Simulation summary

| compound | symmetry | theory | remark | result |
|---|---|---|---|---|
| Nb2Ti | P-3m1 | DFT (r2SCAN) | the magnetic order is undecided | largest atomic moment 0.78 μB; magnetisation 0.00 T; size of the spin polarisation at Fermi level 0.0 %; lead of parallel spins over the best other order -2 meV per magnetic atom |
| Ru3YSi2 | P6/mmm | DFT (r2SCAN) | the magnetic order is undecided | largest atomic moment 0.34 μB; magnetisation 0.12 T; size of the spin polarisation at Fermi level 22 %; lead of parallel spins over the best other order 3 meV per magnetic atom |
| RaBaBi | P4/nmm | r²SCAN+rVV10 | - | largest atomic moment 0.24 μB; magnetisation 0.00 T; lead of parallel spins over the best other order -12 meV per magnetic atom |
| Pa5AlSb3 | P63/mcm | r²SCAN+rVV10 | - | largest atomic moment 0.37 μB; magnetisation 0.06 T; size of the spin polarisation at Fermi level 18 %; lead of parallel spins over the best other order 4.6 meV per magnetic atom |
| L12 La3In | Pm-3m | DFT (r2SCAN) | the magnetic order is undecided | largest atomic moment 0.21 μB; magnetisation 0.08 T; size of the spin polarisation at Fermi level 16 %; lead of parallel spins over the best other order 2.2 meV per magnetic atom |
| Nb3NaS6 | P-31m | DFT (r2SCAN) | the magnetic order is undecided | largest atomic moment 0.10 μB; magnetisation 0.01 T; size of the spin polarisation at Fermi level 5 %; lead of parallel spins over the best other order 1 meV per magnetic atom |
| FeMoV | I4mm | DFT (r2SCAN) | - | largest atomic moment 2.59 μB; magnetisation 0.00 T; size of the spin polarisation at Fermi level 0.0 %; lead of parallel spins over the best other order -31 meV per magnetic atom |
| NiK2F5 | P212121 | r²SCAN+U | the magnetic order is undecided | largest atomic moment 0.94 μB; magnetisation 0.00 T; lead of parallel spins over the best other order 0.0 meV per magnetic atom |
| NbBa2O4 | I4/mmm | r²SCAN+rVV10 | - | largest atomic moment 0.26 μB; magnetisation 0.00 T; size of the spin polarisation at Fermi level 0.0 %; lead of parallel spins over the best other order -12 meV per magnetic atom |
| Ba3FeN3 | P63/m | r²SCAN+rVV10 | - | largest atomic moment 1.55 μB; magnetisation 0.00 T; lead of parallel spins over the best other order -55 meV per magnetic atom |
| strontium diazenide | I4/mmm | DFT (r2SCAN) | - | largest atomic moment 0.27 μB; magnetisation 0.00 T; size of the spin polarisation at Fermi level 0.0 %; lead of parallel spins over the best other order -65 meV per magnetic atom |
| Be3IrTi3Si2 | P-62m | DFT (r2SCAN) | - | largest atomic moment 0.15 μB; magnetisation 0.05 T; size of the spin polarisation at Fermi level 13 %; lead of parallel spins over the best other order 4.5 meV per magnetic atom |
| Fe7ZnO8 | P2/c | r²SCAN+U | - | largest atomic moment 3.44 μB; magnetisation 0.29 T; lead of parallel spins over the best other order -22 meV per magnetic atom |
| ThCoC | P42/mmc | DFT (r2SCAN) | - | largest atomic moment 0.84 μB; magnetisation 0.00 T; size of the spin polarisation at Fermi level 0.0 %; lead of parallel spins over the best other order -14 meV per magnetic atom |
| Nb5As2I8 | C2/m | r²SCAN+rVV10 | the magnetic order is undecided | largest atomic moment 0.43 μB; magnetisation 0.02 T; size of the spin polarisation at Fermi level 65 %; lead of parallel spins over the best other order 0.6 meV per magnetic atom |
| VZrP | I4/mmm | DFT (r2SCAN) | the magnetic order is undecided | largest atomic moment 0.61 μB; magnetisation 0.00 T; size of the spin polarisation at Fermi level 0.0 %; lead of parallel spins over the best other order -2 meV per magnetic atom |